compound; system; functional; remark; result
Si3N4 on polar GaN surfaces; "N atom (bonded to 3 Si at 1.70 to 1.78 Å; 1.8 Å from the defect's centre; 3.7 Å into the amorphous Si3N4 from the interface at the N face (000-1) of GaN) at a Si dangling bond (backed by three N) (charge 0; spin moment 1 μB; 5.1 Å into the amorphous Si3N4 from the interface at the N face (000-1) of GaN) in a stack"; PBEsol ΔSCF on HSE06 geometries; "atoms' shifts narrowly missed their lab check; one small model of the interface"; "initial-state term of ΔE_B(N 1s) relative to the same atom in the defect-free model 0.06 eV; final-state contribution to the N 1s core-level shift relative to the same atom without the defect -0.12 eV"
NH2/H-terminated GaN(10-10) (one NH2 on each top-layer Ga, one H on each top-layer N); "surface N atom (bonded to 2 H, and to O of the adsorbate; donating an H bond to N; 1.8 Å above the adsorbate-free surface's top heavy atom) beside reacted O3 (split into H2NO (with NH2 from the slab, with no bond to the surface) and O2 (on Ga)), surface coverage 1.01 nm⁻²"; r2SCAN ΔSCF on r2SCAN+rVV10 geometries; "its lab check passed, but had no case like this; other products may be lower"; initial-state component of the N 1s binding energy shift with respect to the substrate line 2.31 eV
SiO2 on the polar faces of GaN; "N atom (bonded to 1 Si at 1.76 Å and 3 Ga at 1.98 to 2.04 Å; bonded to the added Si; 1.4 Å into the GaN from the interface at the Ga face (0001) of GaN) at a Ga dangling bond (backed by three N) with Si in place of the Ga (charge +1; spin moment 1 μB; 0.9 Å into the GaN from the interface at the Ga face (0001) of GaN) in a stack"; PBEsol ΔSCF on HSE06 geometries; "atoms' shifts narrowly missed their lab check; one small model of the interface"; "initial-state term of ΔE_B(N 1s) relative to the same atom in the defect-free model 0.94 eV; final-state contribution to the N 1s core-level shift relative to the same atom without the defect 0.01 eV"
pseudomorphic Al0.25Ga0.75N layer on a GaN(0001) substrate; "N atom (bonded to 4 Ga at 1.95 to 2.00 Å; 3.1 Å from the defect's centre; 6.2 Å into the GaN from the interface at the N face (000-1) of GaN) at an N vacancy (charge 0; spin moment 1 μB; 6.2 Å into the GaN from the interface at the N face (000-1) of GaN) in a stack"; PBEsol ΔSCF on HSE06 geometries; "atoms' shifts narrowly missed their lab check; one small model of the interface; the alloy is an ordered stand-in"; "initial-state part of ΔE_B(N 1s) w.r.t. the mean E_B of interior sites in GaN with the defect absent 0.15 eV; N 1s core-level shift due to final-state screening, measured from the interior average of the GaN with the defect absent -0.15 eV"